DFT results

compound  space group  theory  electron effective mass m* [mₑ]
triclinic In2AlGaS6  P1  hybrid DFT (HSE06)  0.26